First-principles data

SiCH₃(a) → CH₃(a) + Si(a) on the Mo(110) surface with a preadsorbed carbon density of 12.5 atoms/nm² (1.12 nm² cell) was studied in rev-vdW-DF2 (remark: not checked against measurements; the surface itself rearranges; the layer rearranges into a lower form than its reference; an adsorbed state may be short-lived; the layer has a lower arrangement that the search missed; may include a further rebuilding of the surface), where its energy change of the surface reaction, each species adsorbed on its own equals -0.50 eV.
An O atom (bonded to 3 In and 1 Zn; 2.48 Å from the defect) at an O vacancy holding two H (charge 0; as two H on metals; the missing O was bonded to 4 In; nearest metals In at 2.1 Å, In at 2.1 Å, In at 2.3 Å, In at 2.5 Å and In at 3.5 Å) in amorphous In-Zn oxide (In:Zn = 1:1) was studied in r2SCAN (remark: not checked against measurements; a learned potential made the glass; includes a lasting rearrangement of the glass; with the core hole its sign may differ), where its initial-state oxygen 1s core-electron binding energy minus its mean value in the film without defects equals -0.07 eV and its O 1s BE shift (initial state only, same atom, defective minus pristine) equals 0.44 eV.
Within r²SCAN+rVV10, P42/nmc tetragonal ZrO<sub>2</sub>, Zn on 9.38% of cation sites, compensating O vacancies on 4.69% of O sites (0 GPa, Zr<sub>29</sub>Zn<sub>3</sub>O<sub>61</sub> quasirandom supercell, single configuration) (remark: this method missed its lab check; the tetragonal cell is distorted, and is tetragonal only on average) is found to have a direction-averaged clamped-strain static permittivity of 27.9, a lowest principal low-frequency permittivity at constant strain, electronic plus ionic of 25.4, an intermediate principal value of the clamped static dielectric tensor of 27.4 and a maximum principal value of the clamped static dielectric tensor (constant strain) of 30.8.
Within harmonic transition-state theory on RPBE//rev-vdW-DF2, the reaction Ir(MeCp)(chd)* → Ir(cyclo[C(CH2)CHCHCHCH])(chd)* + H* on Ir(111) precovered with 1.2 (MeCp) per nm² (1.61 nm² cell, chd: 1,3-cyclohexadiene) (remark: any barrier to entering the layer is left out; may be too fast, as any rise to the separated fragments isn't counted) is found to have a log10 of the probability of reaction per impinging gas molecule at 300 °C, provided the layer does not block it of -17.9.
The reaction Ru(tmm)(CO)3 → Ru(tmm)(CO)2* + CO (Ru(tmm)(CO)3 = tricarbonyl(trimethylenemethane)ruthenium) at a full inhibitor layer of benzoic acid (bound by PhCOOH + NH2* → C7H5O2* + NH3; 4.3 per nm²), less one molecule per cell, on NH<sub>2</sub>/NH-terminated amorphous Si<sub>3</sub>N<sub>4</sub> (4.3 NH<sub>2</sub>/nm², 4.3 NH/nm²) (1.16 nm² supercell) was studied in HSE06-D3(BJ)//r²SCAN+rVV10 (remark: not checked against measurements; a higher saddle may lie on the way; from a constrained structure, not a true saddle; its edge-sharing tetrahedra may be unusually reactive; one patch of a glass that a learned potential made; the slab has a lower form), where its transition-state energy referenced to the reactants at infinite separation equals 2.76 eV, its energy barrier with respect to the adsorbed state equals 3.36 eV and its shift of the transition-state energy by the inhibitor, inhibited less uninhibited surface, each at its best site equals 1.91 eV.
the gas-phase dissociative ionization e⁻ + Ge(GeH3)Cl3 → Ge(GeH3)Cl2 + Cl⁺ + 2 e⁻ was studied in ωB97M-V//ωB97X-D3(BJ) (remark: not checked against measurements), where its E<sub>th</sub> (thermochemical, 0 K) equals 16.82 eV.
the reaction Co(tmeda)Cl2* + SiI3* → Co(tmeda)Cl* + SiClI3* on Co/Si-terminated CoSi(100) (tmeda: tetramethylethylenediamine) was studied in harmonic transition-state theory on r²SCAN+rVV10//rev-vdW-DF2 (remark: the same calculation in rev-vdW-DF2 missed its lab check on barriers; the energy of spin polarization is rev-vdW-DF2's; close to its periodic image, so may depend on the cell's size; may be too high, as its change with spin is borrowed; the barrier may be too low, as DFT didn't follow the whole path; the barrier may be far too high, as the path may not begin at the reactant's lowest pose; the slab's lower magnetic state isn't used), where its log₁₀(k<sub>1</sub>/s⁻¹), forward step, per site with θ = 1 for each adsorbed reactant, T = 200 °C equals -8.7, its log₁₀(k<sub>1</sub>/s⁻¹), forward step, per site with θ = 1 for each adsorbed reactant, T = 300 °C equals -4.8 and its log₁₀(k<sub>1</sub>/s⁻¹), forward step, per site with θ = 1 for each adsorbed reactant, T = 400 °C equals -2.0.
Within transition-state theory on rev-vdW-DF2//r²SCAN+rVV10, the reaction Ru(tmm)(CO)3 → Ru(tmm)(CO)2* + CO* (Ru(tmm)(CO)3 = tricarbonyl(trimethylenemethane)ruthenium) at a full inhibitor layer of thiophene (bound by thiophene → C4H4S*; 2.5 per nm²) on clean (0001) facet of Ru (surface cell area 1.57 nm², p = 10 Pa) (remark: not checked against measurements; an unconfirmed saddle; the product can fall back, so it assumes a further step that takes 1 s; with estimated vibrations) is found to have a log10 of the site-normalised net rate (s⁻¹) at 150 °C, parallel reactions not considered of -1.3, a log10 of the site-normalised net rate (s⁻¹) at 250 °C, parallel reactions not considered of -1.4 and a log10 of the site-normalised net rate (s⁻¹) at 350 °C, parallel reactions not considered of -2.9.
Within TASK, near-interface H interstitial in Si<sub>3</sub>N<sub>4</sub>/Si(001) (0.3 Å into Si from interface 2, 1 N bond(s) at q = +1, 1 Si bond(s) at q = -1) (remark: one site in one model; the same calculation in HSE06 missed its lab check) is found to have an E<sub>t</sub> − E<sub>v</sub> (+1/-1), Si of 0.25 eV.
Within scalar-relativistic r²SCAN, an isolated Sc⁰–Re⁰ atom pair (lowest electronic state obtained, classical binary collision, repulsive part of the potential only, rhenium on scandium at rest, incident energy in the lab frame) (remark: not checked against measurements) is found to have a stopping cross section due to elastic nuclear collisions at 514 eV of 640 eV Å², a stopping cross section due to elastic nuclear collisions at 1543 eV of 1260 eV Å², a stopping cross section due to elastic nuclear collisions at 5142 eV of 2390 eV Å² and a stopping cross section due to elastic nuclear collisions at 15426 eV of 3810 eV Å².
Within r²SCAN ΔSCF, the tin–vacancy complex (Sn<sub>In</sub>–v<sub>In</sub>) in bixbyite In<sub>2</sub>O<sub>3</sub> in Ia-3, cubic (charge -2, on the In site with 6 O at 2.18 Å and the In site with 6 O at 2.13 to 2.23 Å, atom: O with 1 Sn at 2.01 Å and 2 In at 2.08 to 2.19 Å, 2.0 Å from the defect) (remark: such values missed their lab check) is found to have a binding-energy shift of the O 1s photoemission peak from its position in the defect-free material of -0.96 eV, an O 1s BE shift due to initial-state effects, relative to the perfect lattice of -1.13 eV and a screening contribution to the O 1s binding-energy shift with respect to the pristine crystal of 0.17 eV.
A C atom (bonded to H and 2 C, and to W of the surface) of intact adsorbed Ru(EtCp)2 on bare W(110) (coverage 0.88 per nm²) was studied in r²SCAN ΔSCF on r²SCAN+rVV10 geometries (remark: not checked against measurements; partly dissociated, with a bond stretched by over 18%), where its carbon 1s core-electron binding energy plus the adsorbate-free surface's work function, relative to C bonded to H, 2 C and Ru in gas-phase bis(ethylcyclopentadienyl)ruthenium(II) (1.43, 1.43 and 2.18 Å from its heavy neighbours) equals -1.02 eV, its initial-state part of the C 1s shift (relative to C bonded to H, 2 C and Ru in gaseous Ru(EtCp)2, 1.43, 1.43 and 2.18 Å from its heavy neighbours, after adding the adsorbate-free surface's work function) equals 1.26 eV and its final-state (screening) part of the C 1s shift (relative to C bonded to H, 2 C and Ru in gaseous Ru(EtCp)2, 1.43, 1.43 and 2.18 Å from its heavy neighbours, after adding the adsorbate-free surface's work function) equals -2.28 eV.
The vacancy–hydrogen complex (v<sub>Zn</sub>–H<sub>i</sub>) in wurtzite ZnO in P6<sub>3</sub>mc, hexagonal (charge 0, spin 1/2, about C1 symmetry, nucleus: O with 4 Zn at 1.96 to 1.99 Å, 3.03 Å from the atom with the most spin) was studied in HSE06, where its isotropic part of the ¹⁷O hyperfine tensor equals -3.25 MHz, its oxygen-17 anisotropic hyperfine constant b, defined by A∥ = a + 2b equals -5.45 MHz, its ¹⁷O nuclear quadrupole coupling e²Qq/h equals -0.57 MHz, its η<sub>Q</sub> equals 0.30, its spin density integrated over the atom's Voronoi cell equals 0.029 electrons and its PAW-sphere s spin population of the atom equals 0.001 electrons.
Within transition-state theory on rev-vdW-DF2//r²SCAN+rVV10, Mo(CO)6 adsorbed on a full inhibitor layer of 1,3-dimethylimidazol-2-ylidene (bound by IMe → IMe*; 0.9 per nm²) on amorphous Al2O3 with 7.2 OH per nm² (1.11 nm² cell, gas at 10 Pa) (remark: not checked against measurements; one patch of a glass that a learned potential made; the slab has a lower form; with estimated vibrations) is found to have a log₁₀ of the equilibrium fractional surface coverage of the undissociated molecule at 250 °C, reactions excluded of -6.8.
An O atom (bonded to 1 In and 2 Zn; 3.07 Å from the defect) at an O vacancy holding one H (charge +1; as H on metal; the missing O was bonded to 1 In, 1 Ga and 2 Zn; nearest metals Zn at 2.0 Å, Zn at 2.0 Å, In at 2.5 Å, Ga at 2.9 Å and Ga at 3.2 Å) in amorphous In-Ga-Zn oxide (In:Ga:Zn = 3:1:2) was studied in LAK on r²SCAN geometries (remark: such values missed their lab check; a learned potential made the glass; the sign means little, as η is near 1), where its ¹⁷O quadrupolar coupling constant C_Q equals 4.10 MHz.
Within r²SCAN-D4/SMD//B3LYP-D4, the aqueous cleavage of the Si-H bond of Si(AsH2)(SiH3)(OH)-H (a cluster model of silicon with arsenic) by F⁻ (microsolvated by 3 extra waters, 1 mol/L etchant, associative route) (remark: this method missed its lab check) is found to have a Gibbs free energy of activation ΔG‡ at 25 °C for the greatest climb from the reactants or any previously reached minimum of 73.5 kJ/mol and a log10 of the reaction rate per bond in 1/s from the Eyring equation at 25 °C with 1 M etchant of -0.1.
S substituting for Co at the coincidence interface of Si-terminated CoSi2(111) with bcc Ta(110) (interfacial solute density of one atom per 1.22 nm², 5:8 surface cells in coincidence at 24.7°, tantalum layer strained by 0.5% and -1.5%) was studied in r2SCAN (remark: not checked against measurements; an idealized interface, with no sites tried inside the Ta; the conductor would break within itself first), where its free-surface segregation energy from a substitutional site in bulk CoSi2 (negative if bound) (solute on the Ta fracture surface) equals -4.24 eV.
A surface Hf atom (bonded to 6 O, and to O of the adsorbate; 1.0 Å below the adsorbate-free surface's top heavy atom; one of 2 alike) beside intact adsorbed acetylacetone (enol) on bare monoclinic HfO2(-111) (coverage 0.76 per nm²) was studied in r²SCAN on r²SCAN+rVV10 geometries (remark: at best metastable, as a reacted form is lower), where its ground-state q<sub>Bader</sub>(Hf) equals 2.66 e, its atoms-in-molecules (AIM) charge on Hf with the core vacancy present and its charge counted equals 2.79 e and its range of initial-state Hf 4f7/2 core-level shifts among like atoms (max − min) equals 0.21 eV.
gaseous GaMeCl2 was studied in PBE0-D3(BJ), where its r(Ga-C) between the central atom and the ligand equals 1.930 Å, its r(Ga-Cl) between the central atom and the ligand equals 2.130 Å, its q(Ga) of the central atom, IAO equals 0.88 e and its QTAIM atomic charge q(Ga) at the central atom equals 1.49 e.
The fluorine–hafnium complex (F<sub>O</sub>–Hf<sub>Si</sub>) in alpha-quartz SiO<sub>2</sub> (charge +1, C1 symmetry, local vibrational mode: the only one found about its light atoms, mainly a stretch of Si-F, in a phonon gap) was studied in r2SCAN (remark: its lab check passed, but had no case like this; further local modes may be missing), where its ²⁸Si→³⁰Si isotope shift of the harmonic frequency for one Si atom 1.58 Å from the defect's F equals -13.9 cm^-1.
Within PBEsol, Sr-doped polar orthorhombic Hf<sub>0.5</sub>Zr<sub>0.5</sub>O<sub>2</sub> (Pca2₁) with Sr on 3.12% of cation sites and charge-compensating vacancies on 1.56% of O sites (film orientation (001), biaxial strain +2%, alloy model: one Zr<sub>16</sub>Hf<sub>15</sub>SrO<sub>63</sub> SQS, domain state: single, tensor axes: 1 = long axis, 3 = P direction from the fluorite reference) (remark: not checked against measurements) is found to have a piezoelectric stress constant e33 of -2.01 C m⁻², a piezoelectric stress constant e31 of -2.76 C m⁻², a piezoelectric stress constant e32 of -1.99 C m⁻², a piezoelectric stress constant e15 of -0.57 C m⁻² and a piezoelectric stress constant e24 of 0.46 C m⁻².
An O atom (neighbours Zn at 1.89 Å (which has 4 O), In at 2.03 Å (4 O), In at 2.06 Å (6 O); 3.86 Å from the defect) at an O vacancy (charge +1; the missing O was bonded to 1 In, 1 Ga and 1 Zn; nearest metals In at 2.1 Å, Ga at 2.2 Å, Zn at 2.4 Å, Zn at 3.2 Å and Ga at 3.2 Å) in amorphous In-Ga-Zn oxide (In:Ga:Zn = 1:3:6) was studied in LAK on r²SCAN geometries (remark: not checked against measurements; a learned potential made the glass; it may ionize in a larger cell; this form is never the stable one in HSE06), where its Fermi contact coupling A<sub>iso</sub> of ¹⁷O equals -34.1 MHz, its oxygen-17 principal hyperfine parameter A of smallest magnitude equals -26.8 MHz, its ¹⁷O hyperfine tensor eigenvalue of second-largest magnitude equals -26.8 MHz and its oxygen-17 principal hyperfine parameter A of largest magnitude equals -48.7 MHz.
Within harmonic transition-state theory on RPBE//rev-vdW-DF2, the reaction Mo(N(CH3)2)N* → MoN* + N(CH3)2* on Mo/N-terminated β-Mo2N(001) is found to have a decadic logarithm of the forward rate coefficient in s⁻¹ at 200 °C of -1.7, a decadic logarithm of the forward rate coefficient in s⁻¹ at 300 °C of 0.8, a decadic logarithm of the forward rate coefficient in s⁻¹ at 400 °C of 2.7 and a log10 of the site-normalized backward rate constant in s⁻¹ at unit coverages, 300 °C of 9.2.
the vapor-phase ligand redistribution MoF<sub>6</sub> + Al(N(CH<sub>3</sub>)<sub>2</sub>)3 → Mo(N(CH<sub>3</sub>)<sub>2</sub>)F<sub>5</sub> + Al(N(CH<sub>3</sub>)<sub>2</sub>)2F was studied in ωB97X-D3(BJ), where its S(TS) − ΣS(isolated starting reactants) at 298 K and 1 bar for step 1 of 2 on the singlet path equals -158.9 J/(mol K) and its ZPE(TS) − ΣZPE(separated reactants) for step 1 of 2 on the singlet path equals 2.0 kJ/mol.